Simulation summary

## Zr5Ge3 in I4/mcm
r2SCAN results
rigidity modulus: 58 GPa
Young's modulus: 151 GPa

## PdAg3 in Pmm2
r2SCAN results
rigidity modulus: 35 GPa
Young's modulus: 96 GPa

## LiNb6Sb4Te10 in I-43m
r2SCAN results
rigidity modulus: 63 GPa
Young's modulus: 155 GPa

## SrLa2Cu2O7 in I4mm
r2SCAN results
rigidity modulus: 90 GPa
Young's modulus: 227 GPa

## Cd2Cr3IrS8 in Pmma
r2SCAN results
rigidity modulus: 36 GPa
Young's modulus: 96 GPa

## MgCd2O3 in P-3m1
r2SCAN results
rigidity modulus: 66 GPa
Young's modulus: 172 GPa

## RbHf2Zr3N6 in P-3m1
r2SCAN results
rigidity modulus: 106 GPa
Young's modulus: 266 GPa

## Co3Ir in P2/c
r2SCAN results
rigidity modulus: 94 GPa
Young's modulus: 249 GPa

## MnFe3Ge4 in R3
r2SCAN results
rigidity modulus: 59 GPa
Young's modulus: 153 GPa

## SiC (carborundum) in P-3m1
r²SCAN+rVV10 results
rigidity modulus: 196 GPa
Young's modulus: 456 GPa
measured: SiC (phase not stated): shear modulus = 174 GPa (ceramic, reaction bonded, density 3210 kg/m3), Young's modulus = 400 GPa (fibre)

## Ga4GeAs3 in P-43m
r2SCAN results
rigidity modulus: 24 GPa
Young's modulus: 63 GPa

## Fe8Ga in C2/m
r2SCAN results
rigidity modulus: 75 GPa
Young's modulus: 196 GPa

## InZr3N2 in P63/mmc
r2SCAN results
rigidity modulus: 103 GPa
Young's modulus: 257 GPa

## Ce2ZrO6 in C2/c
r2SCAN results
rigidity modulus: 44 GPa
Young's modulus: 119 GPa

## Mg4Ir7Ge6 in Im-3m
r2SCAN results
rigidity modulus: 83 GPa
Young's modulus: 216 GPa

## Co3Rh2Pd4 in I4/mmm
r2SCAN results
rigidity modulus: 79 GPa
Young's modulus: 208 GPa

## HfMo6S14Cl12 in C2/m
r²SCAN+D4 results
rigidity modulus: 10 GPa
Young's modulus: 27 GPa

## YMg2Au in Cmcm
r2SCAN results
rigidity modulus: 23 GPa
Young's modulus: 62 GPa

## Ca5Pd2Au in I4/mcm
r2SCAN results
rigidity modulus: 15 GPa
Young's modulus: 39 GPa

## Sr3La2Te2O12 in P21/c
r2SCAN results
rigidity modulus: 44 GPa
Young's modulus: 114 GPa

## Si3N4 in P2/m
r2SCAN results
rigidity modulus: 95 GPa
Young's modulus: 241 GPa
measured: Si3N4 (hexagonal): Young's modulus = 320 GPa (ceramic); Si3N4 (phase not stated): shear modulus = 123 GPa

## CsLi10MgGeSb3S16 in P-1
r²SCAN+rVV10 results
rigidity modulus: 11 GPa
Young's modulus: 30 GPa

## Ti3W3Be4Si2 in Amm2
r2SCAN results
rigidity modulus: 136 GPa
Young's modulus: 332 GPa

## VNi5 in P2/m
r2SCAN results
rigidity modulus: 91 GPa
Young's modulus: 241 GPa

## LaCu4P2 in P42/mnm
LDA results
rigidity modulus: 35 GPa
Young's modulus: 96 GPa

## Ca2NiAlO5 in Ima2
r2SCAN results
rigidity modulus: 67 GPa
Young's modulus: 174 GPa

## Zn5SnS6 in C2/m
r²SCAN+rVV10 results
rigidity modulus: 30 GPa
Young's modulus: 78 GPa

## GeAsS3F in C2/m
r²SCAN+rVV10 results
rigidity modulus: 12 GPa
Young's modulus: 29 GPa

## Bi3TeS2 in P-3m1
r²SCAN+rVV10 results
rigidity modulus: 18 GPa
Young's modulus: 45 GPa

## SrPbAlTaO6 in F-43m
r2SCAN results
rigidity modulus: 109 GPa
Young's modulus: 275 GPa

## SrCd3B8O16 in P63
r2SCAN results
rigidity modulus: 97 GPa
Young's modulus: 248 GPa

## SmAlO3 in R-3c
r2SCAN results
rigidity modulus: 130 GPa
Young's modulus: 323 GPa
measured: SmAlO3 (perovskite, Pnma): shear modulus = 123 GPa (isotropic aggregate)